DFT results

| Compound | Space group | Case | Method | Remark | Result |
|---|---|---|---|---|---|
| SnGe2N4 | Imma | +1.5% biaxial strain in the (010) plane | r2SCANh | - | computed smallest direct gap 1.795 eV |
| Ti2Zr4B3C | C2 | - | DFT-LDA | doubtful: it includes the strain energy of another functional's geometry | formation energy -0.42 eV per atom |